Computed values

* isolated slab with 6 metal-atom layers built from bulk ferroelectric Pca21 ZrO₂ in the (010) orientation, polar axis c, with 2 HF taken up on each face per 27 Å² cell: r2SCAN+rVV10 (remark: not checked against measurements) surface stress along the cell's 5.08 Å edge (positive if tensile) -0.81 N/m, surface stress perpendicular to the cell's 5.08 Å edge (positive if tensile) -0.13 N/m, magnitude of the shear surface stress along the cell's 5.08 Å edge 0.00 N/m